Q: What does TASK give for ErPS4 (I41/amd, #141)?
A: The magnetization M is 0.50 Bohr magnetons per atom.

Q: What does r2SCAN-L give for USTe (P4/nmm)?
A: The magnetization M is 0.67 Bohr magnetons per atom.
In experiments on USTe (PbCl2 type, Pnma), the saturation moment per atom is 0.23 μB.

Q: What does HSE06 give for PtPdFe3 (I4mm)?
A: The magnetization M is 1.93 Bohr magnetons per atom.

Q: What does MGGAC give for HfFeZn2Ag2 (Imm2) (1 + 1 superlattice)?
A: The magnetization M is 0.32 Bohr magnetons per atom.

Task: estimate the LDA result for Co4Ag2AlSn (P4/mmm) (2 + 2 superlattice).
Answer: magnetization M 0.31 Bohr magnetons per atom

Q: What does GGA-PBEsol give for PdPtNi6 (P-6m2) (1 + 1 superlattice)?
A: The magnetization M is 0.58 Bohr magnetons per atom.

Q: What does r²SCAN give for HfVNi2Ge2 (Pmm2) (1 + 1 superlattice)?
A: The magnetization M is 0.32 Bohr magnetons per atom.

Task: estimate the r²SCAN result for GdYIn2Al4 (P4/mmm) (1 + 1 superlattice).
Answer: magnetization M 0.89 Bohr magnetons per atom

Q: What does r²SCAN give for U2CuNiP4 (P-4m2, #115) (superlattice, 1/1 stacking)?
A: The magnetization M is 0.53 Bohr magnetons per atom.

Task: estimate the rMGGAC result for Pt2NiGa (I4/mmm, #139).
Answer: magnetization M 0.20 Bohr magnetons per atom

Q: What does HSE06 give for Pt4CoNi (P4/mmm) (1 + 1 superlattice)?
A: The magnetization M is 0.71 Bohr magnetons per atom.

Task: estimate the r²SCAN result for B19 TiAu (Pmma).
Answer: magnetization M 0.57 Bohr magnetons per atom